DFT results

## amorphous In-Ga-O with In:Ga = 1:2, O atom (bonded to 2 In and 1 Ga; 2.67 Å from the defect) at interstitial H (charge -1; as H on metal; nearest metals Ga at 1.6 Å, In at 1.9 Å, Ga at 2.9 Å, Ga at 3.3 Å and In at 3.6 Å)
HSE06 on r2SCAN geometries results
remark: such values missed their lab check; a learned potential made the glass; usually not the lowest form at this charge
quadrupole coupling C_Q of ¹⁷O: 4.69 MHz

## amorphous In-Ga-O with In:Ga = 1:1, O atom (bonded to 3 Ga at 1.86 to 1.96 Å), defect-free, quenched sample 6
LAK on r2SCAN geometries results
remark: such values missed their lab check; a learned potential made the glass
quadrupole coupling C_Q of ¹⁷O: 3.74 MHz

## amorphous In-Zn-O with In:Zn = 1:2, O atom (bonded to 2 In and 2 Zn; to 2 In and 1 Zn without the defect; 3.03 Å from the defect) at an O vacancy (charge +2; the missing O was bonded to 2 In and 2 Zn; nearest metals Zn at 1.9 Å, In at 1.9 Å, Zn at 2.0 Å, In at 2.5 Å and Zn at 3.0 Å)
r2SCAN meta-GGA results
remark: such values missed their lab check; a learned potential made the glass
quadrupole coupling C_Q of ¹⁷O: -3.03 MHz
field-gradient asymmetry η: 0.69

## non-crystalline In–Ga–Zn oxide with [In]:[Ga]:[Zn] = 3:2:1, O atom (bonded to 2 In and 1 Ga; to 2 In and 2 Ga without the defect; 3.47 Å from the defect) at an O vacancy (charge +2; the missing O was bonded to 1 In, 2 Ga and 1 Zn; nearest metals In at 2.3 Å, Zn at 2.4 Å, Ga at 2.6 Å, Ga at 2.7 Å and Ga at 3.1 Å)
LAK on r2SCAN geometries results
remark: such values missed their lab check; a learned potential made the glass
quadrupole coupling C_Q of ¹⁷O: 3.94 MHz

## non-crystalline In–Ga–Zn oxide with [In]:[Ga]:[Zn] = 1:4:1, O atom (bonded to 2 Ga and 1 Zn; 2.84 Å from the defect) at interstitial H (charge -1; as a hydroxyl; nearest metals Ga at 2.5 Å, Ga at 2.7 Å, In at 2.7 Å, In at 2.7 Å and Zn at 2.8 Å)
HSE06 on r2SCAN geometries results
remark: such values missed their lab check; a learned potential made the glass; metals trap two of the electrons, and in HSE06 such forms are almost never as stable as charge +1; includes a lasting rearrangement of the glass
quadrupole coupling C_Q of ¹⁷O: 6.23 MHz

## amorphous In-Ga-Zn oxide (In:Ga:Zn = 3:1:2), O atom (bonded to 1 In and 2 Ga; 3.65 Å from the defect) at an O vacancy (charge 0; the missing O was bonded to 1 In and 2 Zn; nearest metals Zn at 1.7 Å, Zn at 1.8 Å, In at 1.8 Å, In at 3.2 Å and Ga at 3.5 Å)
LAK on r2SCAN geometries results
remark: such values missed their lab check; a learned potential made the glass
quadrupole coupling C_Q of ¹⁷O: 4.34 MHz

## amorphous In-Ga-Zn oxide (In:Ga:Zn = 1:1:2), O atom (of a hydroxyl; neighbours In at 2.18 Å (which has 6 O), In at 2.19 Å (6 O); H at 0.967 Å; 0.97 Å from the defect) at an O vacancy holding two H (charge +2; as one H on metal and a hydroxyl; the missing O was bonded to 1 Ga and 2 Zn; nearest metals Ga at 1.9 Å, Zn at 2.0 Å, Zn at 2.5 Å, Ga at 3.3 Å and Zn at 3.4 Å)
r2SCAN meta-GGA results
remark: such values missed their lab check; a learned potential made the glass
quadrupole coupling C_Q of ¹⁷O: -6.79 MHz
field-gradient asymmetry η: 0.69

## amorphous Ga-Zn oxide (Ga:Zn = 2:1), O atom (bonded to 3 Ga; 3.20 Å from the defect) at interstitial H (charge +1; as a hydroxyl; nearest metals Ga at 2.3 Å, Ga at 2.5 Å, Ga at 2.5 Å, Ga at 2.7 Å and Zn at 2.8 Å)
HSE06 on r2SCAN geometries results
remark: such values missed their lab check; a learned potential made the glass; includes a lasting rearrangement of the glass
quadrupole coupling C_Q of ¹⁷O: 6.64 MHz

## amorphous Ga-Zn-O with Ga:Zn = 1:5, O atom (bonded to 4 Zn; 2.90 Å from the defect) at interstitial H (charge -1; as a hydroxyl; nearest metals Zn at 2.4 Å, Zn at 2.5 Å, Zn at 2.6 Å, Zn at 2.6 Å and Zn at 2.8 Å)
r2SCAN meta-GGA results
remark: such values missed their lab check; a learned potential made the glass; it may ionize in a larger cell; metals trap two of the electrons, and in HSE06 such forms are almost never as stable as charge +1; includes a lasting rearrangement of the glass
quadrupole coupling C_Q of ¹⁷O: -1.35 MHz
field-gradient asymmetry η: 0.71

## amorphous Ga-Zn-O with Ga:Zn = 5:1, O atom (bonded to 1 Ga and 2 Zn; 2.08 Å from the defect) at interstitial H (charge +1; as a hydroxyl; nearest metals Ga at 2.4 Å, Zn at 2.6 Å, Ga at 2.6 Å, Zn at 3.1 Å and Ga at 3.1 Å)
LAK on r2SCAN geometries results
remark: such values missed their lab check; a learned potential made the glass; includes a lasting rearrangement of the glass
quadrupole coupling C_Q of ¹⁷O: 4.70 MHz

## amorphous InGaZnO4 of low density (5.24 g/cm³), O atom (bonded to 1 Ga and 2 Zn; 3.42 Å from the defect) at interstitial H (charge -1; as a hydroxyl; nearest metals Zn at 2.6 Å, In at 2.7 Å, Ga at 3.4 Å, Ga at 3.5 Å and Zn at 3.6 Å)
LAK on r2SCAN geometries results
remark: such values missed their lab check; a learned potential made the glass; metals trap two of the electrons, and in HSE06 such forms are almost never as stable as charge +1; includes a lasting rearrangement of the glass
quadrupole coupling C_Q of ¹⁷O: 4.65 MHz

## amorphous Ga-Zn-O with Ga:Zn = 1:1, O atom (of a hydroxyl; neighbours Zn at 1.96 Å (which has 4 O), Zn at 2.04 Å (4 O), Zn at 2.12 Å (4 O); H at 0.979 Å; 0.98 Å from the defect) at interstitial H (charge +1; as a hydroxyl; nearest metals Zn at 2.4 Å, Zn at 2.4 Å, Zn at 2.6 Å, Ga at 2.7 Å and Zn at 2.7 Å)
HSE06 on r2SCAN geometries results
remark: such values missed their lab check; a learned potential made the glass; includes a lasting rearrangement of the glass
quadrupole coupling C_Q of ¹⁷O: -5.37 MHz
field-gradient asymmetry η: 0.88

## non-crystalline In–Ga–Zn oxide with [In]:[Ga]:[Zn] = 1:2:1, O atom (bonded to 1 In and 2 Ga; to 3 Ga without the defect; 3.01 Å from the defect) at an O vacancy holding one H (charge +1; as H on metal; the missing O was bonded to 1 In and 2 Ga; nearest metals Ga at 1.8 Å, Ga at 2.2 Å, In at 3.3 Å, In at 3.4 Å and Ga at 3.5 Å)
r2SCAN meta-GGA results
remark: such values missed their lab check; a learned potential made the glass
quadrupole coupling C_Q of ¹⁷O: 3.77 MHz
field-gradient asymmetry η: 0.56

## Ga₂O₃ (amorphous), O atom (bonded to 3 Ga; 3.90 Å from the defect) at interstitial H (charge -1; as H on metal; nearest metals Ga at 1.6 Å, Ga at 1.8 Å, Ga at 3.3 Å, Ga at 3.3 Å and Ga at 3.4 Å)
LAK on r2SCAN geometries results
remark: such values missed their lab check; a learned potential made the glass; usually not the lowest form at this charge
quadrupole coupling C_Q of ¹⁷O: 5.52 MHz

## non-crystalline In–Ga–Zn oxide with [In]:[Ga]:[Zn] = 5:1:3, O atom (bonded to 3 In and 1 Zn; 3.72 Å from the defect) at interstitial H (charge -1; as a hydroxyl; nearest metals Zn at 2.4 Å, Zn at 2.5 Å, In at 2.7 Å, In at 3.0 Å and Zn at 3.1 Å)
HSE06 on r2SCAN geometries results
remark: such values missed their lab check; a learned potential made the glass; it may ionize in a larger cell; metals trap two of the electrons, and in HSE06 such forms are almost never as stable as charge +1
quadrupole coupling C_Q of ¹⁷O: 1.74 MHz

## amorphous In-Ga-O with In:Ga = 2:1, O atom (bonded to 2 In and 1 Ga; 3.78 Å from the defect) at an O vacancy (charge 0; the missing O was bonded to 3 In; nearest metals In at 1.7 Å, In at 2.0 Å, In at 2.2 Å, In at 3.2 Å and In at 3.3 Å)
r2SCAN meta-GGA results
remark: such values missed their lab check; a learned potential made the glass
quadrupole coupling C_Q of ¹⁷O: 5.03 MHz
field-gradient asymmetry η: 0.39

## amorphous In-Zn-O with In:Zn = 2:1, O atom (bonded to 2 In and 1 Zn; 2.90 Å from the defect) at interstitial H (charge -1; as H on metal; nearest metals In at 1.7 Å, Zn at 1.8 Å, In at 2.1 Å, In at 3.3 Å and In at 3.4 Å)
r2SCAN meta-GGA results
remark: such values missed their lab check; a learned potential made the glass; usually not the lowest form at this charge
quadrupole coupling C_Q of ¹⁷O: 4.84 MHz
field-gradient asymmetry η: 0.49

## non-crystalline In–Ga–Zn oxide with [In]:[Ga]:[Zn] = 1:3:2, O atom (bonded to 1 In and 3 Zn; to 1 In and 2 Zn without the defect; 3.14 Å from the defect) at an O vacancy (charge 0; the missing O was bonded to 2 In and 2 Zn; nearest metals Zn at 1.4 Å, In at 1.8 Å, Zn at 2.3 Å, In at 3.1 Å and Zn at 3.2 Å)
LAK on r2SCAN geometries results
remark: such values missed their lab check; a learned potential made the glass
quadrupole coupling C_Q of ¹⁷O: -3.01 MHz

## amorphous In-Zn-O with In:Zn = 5:1, O atom (bonded to 2 In and 1 Zn at 1.93 to 2.11 Å), defect-free, quenched sample 3
LAK on r2SCAN geometries results
remark: such values missed their lab check; a learned potential made the glass
quadrupole coupling C_Q of ¹⁷O: 3.26 MHz

## amorphous Ga-Zn oxide (Ga:Zn = 1:2), O atom (bonded to 2 Ga and 1 Zn at 1.82 to 1.90 Å), defect-free, quenched sample 3
LAK on r2SCAN geometries results
remark: such values missed their lab check; a learned potential made the glass
quadrupole coupling C_Q of ¹⁷O: 4.19 MHz

## non-crystalline In–Ga–Zn oxide with [In]:[Ga]:[Zn] = 1:3:6, O atom (bonded to 1 Ga and 3 Zn; 3.44 Å from the defect) at an O vacancy (charge +2; the missing O was bonded to 2 Ga and 1 Zn; nearest metals Ga at 1.8 Å, Zn at 1.9 Å, Ga at 2.7 Å, In at 3.1 Å and Zn at 3.1 Å)
LAK on r2SCAN geometries results
remark: such values missed their lab check; a learned potential made the glass
quadrupole coupling C_Q of ¹⁷O: -2.39 MHz

## amorphous In-Ga-O with In:Ga = 1:5, O atom (bonded to 1 In and 2 Ga; 3.34 Å from the defect) at interstitial H (charge -1; as a hydroxyl; nearest metals Ga at 2.6 Å, Ga at 2.6 Å, Ga at 2.8 Å, Ga at 2.8 Å and In at 3.0 Å)
HSE06 on r2SCAN geometries results
remark: such values missed their lab check; a learned potential made the glass; the structure isn't a minimum in HSE06; metals trap two of the electrons, and in HSE06 such forms are almost never as stable as charge +1; includes a lasting rearrangement of the glass
quadrupole coupling C_Q of ¹⁷O: 4.99 MHz

## amorphous In-Ga-Zn oxide (In:Ga:Zn = 4:1:1), O atom (bonded to 2 In and 2 Ga; 3.20 Å from the defect) at an O vacancy holding two H (charge +2; as one H on metal and a hydroxyl; the missing O was bonded to 4 In; nearest metals In at 2.1 Å, In at 2.3 Å, In at 2.5 Å, In at 2.6 Å and Ga at 3.3 Å)
LAK on r2SCAN geometries results
remark: such values missed their lab check; a learned potential made the glass
quadrupole coupling C_Q of ¹⁷O: 4.28 MHz

## amorphous In-Ga-O with In:Ga = 3:1, O atom (bonded to 2 In and 1 Ga at 1.89 to 2.11 Å), defect-free, quenched sample 8
r2SCAN with semicore states results
remark: such values missed their lab check; a learned potential made the glass
quadrupole coupling C_Q of ¹⁷O: 4.25 MHz

## In₂O₃ (amorphous), O atom (bonded to 4 In; 2.59 Å from the defect) at interstitial H (charge -1; as a hydroxyl; nearest metals In at 2.5 Å, In at 2.6 Å, In at 2.7 Å, In at 2.9 Å and In at 3.0 Å)
r2SCAN meta-GGA results
remark: such values missed their lab check; a learned potential made the glass; it may ionize in a larger cell; metals trap two of the electrons, and in HSE06 such forms are almost never as stable as charge +1; the sign means little, as η is near 1
quadrupole coupling C_Q of ¹⁷O: 1.04 MHz
field-gradient asymmetry η: 0.93

## amorphous In-Ga-Zn oxide (In:Ga:Zn = 10:1:1), O atom (bonded to 2 In and 1 Ga; 3.84 Å from the defect) at an O vacancy holding one H (charge -1; as H on metal; the missing O was bonded to 4 In; nearest metals In at 2.0 Å, In at 2.4 Å, Zn at 2.6 Å, In at 2.8 Å and In at 2.8 Å)
LAK on r2SCAN geometries results
remark: such values missed their lab check; a learned potential made the glass; it may ionize in a larger cell; metals trap two of the electrons, and in HSE06 such forms are almost never as stable as charge +1; includes a lasting rearrangement of the glass
quadrupole coupling C_Q of ¹⁷O: 4.91 MHz

## amorphous In-Zn-O with In:Zn = 1:3, O atom (bonded to 4 Zn; 3.45 Å from the defect) at an O vacancy (charge +2; the missing O was bonded to 1 In and 3 Zn; nearest metals Zn at 2.1 Å, Zn at 2.1 Å, In at 2.5 Å, Zn at 2.8 Å and In at 3.3 Å)
r2SCAN meta-GGA results
remark: such values missed their lab check; a learned potential made the glass
quadrupole coupling C_Q of ¹⁷O: -1.80 MHz
field-gradient asymmetry η: 0.79

## non-crystalline In–Ga–Zn oxide with [In]:[Ga]:[Zn] = 2:1:2, O atom (neighbours Zn at 1.98 Å (which has 4 O), Zn at 2.02 Å (5 O), In at 2.11 Å (6 O), In at 2.22 Å (6 O); 3.86 Å from the defect) at interstitial H (charge -1; as H on metal; nearest metals In at 1.8 Å, Zn at 1.9 Å, Ga at 2.7 Å, Zn at 2.8 Å and In at 3.6 Å)
HSE06 on r2SCAN geometries results
remark: such values missed their lab check; a learned potential made the glass; usually not the lowest form at this charge; includes a lasting rearrangement of the glass
quadrupole coupling C_Q of ¹⁷O: 5.12 MHz
field-gradient asymmetry η: 0.43

## non-crystalline In–Ga–Zn oxide with [In]:[Ga]:[Zn] = 3:1:1, O atom (bonded to 2 In and 1 Zn; to 2 In and 2 Zn without the defect; 3.00 Å from the defect) at an O vacancy holding one H (charge -1; as H on metal; the missing O was bonded to 2 In and 2 Zn; nearest metals Zn at 1.7 Å, In at 2.2 Å, Zn at 2.3 Å, In at 2.6 Å and Zn at 3.7 Å)
LAK on r2SCAN geometries results
remark: such values missed their lab check; a learned potential made the glass; it may ionize in a larger cell; metals trap two of the electrons, and in HSE06 such forms are almost never as stable as charge +1
quadrupole coupling C_Q of ¹⁷O: 4.05 MHz

## non-crystalline In–Ga–Zn oxide with [In]:[Ga]:[Zn] = 5:1:6, O atom (bonded to 3 In and 1 Zn at 2.06 to 2.35 Å), defect-free, quenched sample 5
r2SCAN with semicore states results
remark: such values missed their lab check; a learned potential made the glass
quadrupole coupling C_Q of ¹⁷O: 3.15 MHz

## amorphous In-Zn-O with In:Zn = 1:1, O atom (bonded to 3 In and 1 Zn; 3.46 Å from the defect) at an O vacancy (charge 0; the missing O was bonded to 1 In and 2 Zn; nearest metals In at 1.2 Å, Zn at 1.8 Å, Zn at 1.8 Å, In at 3.4 Å and Zn at 3.5 Å)
r2SCAN meta-GGA results
remark: such values missed their lab check; a learned potential made the glass
quadrupole coupling C_Q of ¹⁷O: -2.58 MHz
field-gradient asymmetry η: 0.75

## non-crystalline In–Ga–Zn oxide with [In]:[Ga]:[Zn] = 2:3:1, O atom (bonded to 3 Ga; 2.81 Å from the defect) at interstitial H (charge -1; as a hydroxyl; nearest metals Zn at 2.4 Å, Zn at 2.5 Å, In at 2.6 Å, Ga at 2.9 Å and Ga at 3.3 Å)
HSE06 on r2SCAN geometries results
remark: such values missed their lab check; a learned potential made the glass; metals trap two of the electrons, and in HSE06 such forms are almost never as stable as charge +1; includes a lasting rearrangement of the glass
quadrupole coupling C_Q of ¹⁷O: 5.36 MHz